DFT results

crystal	space group	case	functional	result	experiment
periclase (MgO)	-	-	vdW-DF	calculated largest energy gap near the Fermi level 5.098 eV; calculated E_LUMO − E_HOMO 5.098 eV	band gap = 7.7 eV (direct, optical)
Cu2CdGeS2Se2	C2	substitutional Ga on the Cd site, 1 in 4	DFT (r2SCAN)	lattice parameter a 12.11 Å; b 5.610 Å; unit-cell parameter c 5.621 Å; average distance from the impurity site to the 4 nearest atoms 2.402 Å; change in average atomic volume -0.508 %	-